Calculated properties

Hf4RhZn in P4/mmm (+3% biaxial strain in the (001) plane) was studied in DFT-HSE06, where its softest optical mode frequency at q = 0 (negative if unstable) equals 55.51 cm^-1.

CsLiS in P63/mmc was studied in DFT-PBEsol, where its static relative permittivity equals 10.

TiTaMo2 in F-43m was studied in BEEF-vdW, where its D(E) averaged from about 0.2 eV below to about 0.2 eV above EF equals 1.158 states/eV per atom, its mean Fermi speed equals 4.994 10⁵ m/s, its modulus of rigidity (Hill average) equals 64.93 GPa, its Young's modulus (Voigt–Reuss–Hill average) equals 175.8 GPa, its elastic tensor component C11 equals 303.6 GPa and its elastic tensor component C12 equals 148.0 GPa.

Na2AuCoO4 in Cm was studied in DFT-HSE06, where its maximum local spin moment equals 1.738 μ_B.